Calculated properties

When an atomically thin sheet of VSnS4 (vanadium tin sulfide) is calculated with PBEsol (remark: doubtful: the average over energy may be far from the value at the Fermi level itself, and can even change the other way), the density of states within about 0.4 eV of the Fermi level is 0.503 states/eV per atom.
We ran rSCAN on a Mg-for-In substitution (MgIn) in inverse perovskite InTi3C (x_Mg = 25%) and found that its density of states within about 0.4 eV of the Fermi level is 0.623 states/eV per atom.
We ran r2SCAN+rVV10 on a neutral missing Mo atom (VMo) (site 1 of 2) in trigonal Mo3CrN4 (molybdenum chromium nitride) (P-3m1, #164) (supercell of 32 atoms) and found that its density of states within about 0.4 eV of the Fermi level is 0.399 states/eV per atom, its spin polarisation near the Fermi level is 2.56 %, its net spin moment of the cell is 10.92 μB and its largest spin moment on one atom is 2.263 μB.
We ran PBEsol on TaTeF2 (P4/mmm) and found that its density of states within about 0.4 eV of the Fermi level is 0.539 states/eV per atom.
We ran AM05 on a neutral missing Al atom (VAl) in AlMoB MAB phase (supercell of 30 atoms) and found that its density of states within about 0.4 eV of the Fermi level is 0.247 states/eV per atom.
We ran PBE on a Re-for-W substitution (Re_W) (site 1 of 2) in orthorhombic W2MoVS8 (tungsten molybdenum vanadium sulfide) (Pmm2, #25) (1 out of 4) and found that its density of states within about 0.4 eV of the Fermi level is 0.223 states/eV per atom.
When pyrite-type SiP2 is calculated with optB88-vdW, the density of states within about 0.4 eV of the Fermi level is 0.119 states/eV per atom.
When monoclinic Ni3IrGe2Si2 (Pm, #6) is calculated with r2SCAN, the density of states within about 0.4 eV of the Fermi level is 0.297 states/eV per atom.